Within DFT (PBEsol), GeSi$_2$N$_4$ (Cc) (-1% uniaxial strain along [001]) is found to have an electron effective mass m* of 0.51 m_e.
strontium acetylide-II (C2/c) (-2% uniaxial strain along [001]) was studied in optB88-vdW, where its electron effective mass m* equals 0.49 m_e.